Simulation summary

amorphous Nb51Ta49 oxide
functional: r2SCAN meta-GGA
remark: a learned potential made the glass
static k value: 22.3

(SiO2)0.78(B2O3)0.22 glass
functional: r2SCAN meta-GGA
remark: a learned potential made the glass
static k value: 3.58

Si0.86Zr0.14O1.29N0.48 glass
functional: r2SCAN+rVV10
remark: a learned potential made the glass
density ρ: 2.978 g cm⁻³
tensile modulus: 114 GPa
mean cationic coordination number ⟨CN⟩: 4.21
average nearest-neighbor bond length: 1.742 angstrom
energy of formation from the elements: -2.44 eV atom⁻¹

(HfO2)0.49(ZrO2)0.34(TeO2)0.17 glass
functional: r2SCAN with HSE06's shift
remark: a learned potential made the glass
computed Tauc band gap: 4.27 eV
index of refraction at 633 nm: 2.135